Computed values

- Lu<sub>3</sub>Sc<sub>3</sub>TaO<sub>12</sub> [No. 146]: PBEsol arithmetic mean of the Voigt and Reuss shear moduli 68.51 GPa, VRH Young's modulus 181.1 GPa, highest Γ-point phonon frequency of the simulation cell 773.0 cm⁻¹, energy relative to the composition-weighted average of Sc<sub>6</sub>TaO<sub>12</sub> and Lu<sub>6</sub>TaO<sub>12</sub> in their R-3 forms 8.387 meV atom⁻¹, Hill-averaged Poisson ratio 0.322, v<sub>L</sub> (polycrystal) 5.863 km/s
- Pd<sub>2</sub>CuSn<sub>2</sub> [No. 164]: HSE06 ΔE<sub>f</sub> -0.5 eV atom⁻¹
- K<sub>2</sub>HfTeO<sub>6</sub> [No. 225], -2.4% uniaxial strain along [001]: r2SCAN atomic volume 13 A^3/atom
- calcite-type CdCO<sub>3</sub>, at 4.5 GPa: HSE06 computed band gap 4.7 eV
- CsCu<sub>2</sub>F<sub>3</sub> [No. 71]: HSE06 computed band gap 1.9 eV
- YAl<sub>2</sub> [No. 191], +2% biaxial strain in the (0001) plane: r2SCAN (remark: doubtful) strain energy E<sub>s</sub> 7.624 meV atom⁻¹
- ScTa5 [Cmmm]: PET-OMAD-S (machine-learned potential) B<sub>0</sub> 146 GPa
- Sc<sub>3</sub>MoRu<sub>4</sub> [No. 123]: SevenNet-0 (machine-learned potential) lowest q = 0 optical phonon frequency ν<sub>opt</sub> (minus sign if imaginary) 53.63 cm⁻¹
- ZrNb<sub>3</sub>Pd<sub>4</sub>Ga<sub>4</sub> [No. 8]: PBEsol B<sub>0</sub> 175 GPa
- CaB<sub>2</sub>C<sub>2</sub> [No. 58]: PBEsol ΔE<sub>f</sub> -0.2 eV atom⁻¹
- AlB2AsPSb [Cm]: r2SCAN hole eff. mass (directional harmonic avg.) 0.270 m0, highest Γ-point phonon frequency of the simulation cell 680.5 cm⁻¹, energy relative to the composition-weighted average of AlB<sub>2</sub>P<sub>2</sub>Sb and AlB<sub>2</sub>As<sub>2</sub>Sb in their P3m1 forms 0.844 meV atom⁻¹
- Au<sub>4</sub>SnGe<sub>3</sub>As<sub>4</sub> [No. 1]: r2SCAN average bond length from Ge to its 4 closest atoms 2.501 Å